| Formula | Symmetry | System | Functional | Remark | Result |
|---|---|---|---|---|---|
| AuSr8N4 | R-3m, No. 166 | - | SCAN+rVV10 | doubtful: it includes the strain energy of another functional's geometry | E_f -0.8 eV atom⁻¹ |
| Rb2Ge2PAs | P3m1 | - | DFT (PBEsol) | - | lattice parameter along the a axis 3.844 Å; unit cell dimension c 12.81 Å; calculated density 4.276 g/cm³; average distance from each atom to its closest neighbor 2.784 Å |
| MgCaPH | R-3m, No. 166 | biaxial ε_∥ = -1%, (0001) plane | DFT (PBEsol) | - | calculated direct band gap 2.205 eV |
| CO2 | P42/mnm | - | HSE06+D3 | - | electron band mass 0.71 m0 |